First-principles data

Sr_Nb in trigonal lithium niobate was studied in DD-RSH-CAM, where its nearest-neighbour distance dNN of Sr (neighbour: O), charge +3 equals 2.39 Å, its Sr off-site displacement, q = +3 equals 0.15 Å, its nearest-neighbour distance dNN of Sr (neighbour: O), charge +1 equals 2.31 Å, its Sr off-site displacement, q = +1 equals 0.24 Å, its nearest-neighbour distance dNN of Sr (neighbour: O), charge -1 equals 2.28 Å and its Sr off-site displacement, q = -1 equals 0.23 Å.